{"formula": "BaRh2InGa", "sg": "P4/nmm", "xc": "r2SCAN", "states at the Fermi level per eV per atom of its element (Ba 5d)": 0.33, "states at the Fermi level per eV per atom of its element (Rh 4d)": 0.45, "states at the Fermi level per eV per atom of its element (In 5s)": 0.10, "states at the Fermi level per eV per atom of its element (In 5p)": 0.32, "states at the Fermi level per eV per atom of its element (Ga 4s)": 0.056, "states at the Fermi level per eV per atom of its element (Ga 4p)": 0.46}
{"formula": "AlCoY2", "sg": "P4/mmm, #123", "xc": "r2SCAN", "absorption of a small sphere in water (400 to 700 nm) [μm²/μm³]": 12, "absorption of a small sphere in water (700 to 1350 nm) [μm²/μm³]": 6.3}
{"formula": "SrPt2Al3", "sg": "C2/m", "xc": "r2SCAN", "colour CIELAB (L*)": 84, "colour CIELAB (a*)": -2, "colour CIELAB (b*)": 17, "colour CIELAB (C*)": 17}
{"formula": "Ag2Pd15Ca2", "sg": "R-3m, #166", "xc": "r2SCAN", "interband ε2 (3 eV)": 11, "interband ε2 (5 eV)": 4.8}